crystal	symmetry	theory	remark	enthalpy of mixing ΔH_mix from the I4/mmm end members Ni3Pd and Au3Pd [meV/atom]
AuNi5Pd2	Cmmm	vdW-DF-cx	doubtful: it includes the strain energy of another functional's geometry	61.91